DFT results

nickel dioxide (I4/m, #87) was studied in DFT-LDA, where its formation energy equals -0.96 eV/atom.
Within RPBE, hafnium nitride (P6_3/mmc, #194) is found to have a formation energy of -1.40 eV/atom. In the lab, HfN (NaCl type, Fm-3m) shows a formation enthalpy of -369.4 kJ/mol.